Formula, System, Functional, Remark, Preferred charge state in the p-type limit (Fermi level at the GaN VBM) [e], q (E_F at GaN CBM) [e]
Si on Ga's site with added H near the interface of Si3N4 on the polar faces of GaN, "3.3 Å from the Si₃N₄/Ga-face GaN(0001) interface (interface 1), on the GaN side", TASK, one site in one model; shallow levels aren't counted; the passivant doesn't stay bonded at the defect; its depth differs with its charge, 2, 0.00